Calculated properties

According to r²SCAN with a full core hole, an O atom (neighbours Ga at 1.87 Å (which has 4 O), Ga at 1.92 Å (4 O), Ga at 1.92 Å (4 O); 2.08 Å from the defect) at an O vacancy (charge +2; the missing O was bonded to 4 Ga; nearest metals Ga at 2.0 Å, Ga at 2.1 Å, Ga at 2.3 Å, Ga at 2.4 Å and Ga at 3.6 Å) in amorphous ternary oxide containing gallium and zinc in a mole ratio of 5 to 1 (1 eV broadening, energy scale calibrated to ZnO's measured peak) (remark: not checked against measurements; a learned potential made the glass) has a peak cross-section of the O K-edge absorption (the only peak) of 1.54 Mb.